According to DFT (r2SCAN), Hf4Ir2In5 [P2/m, no. 10] has a formation energy per atom of -0.55 eV per atom.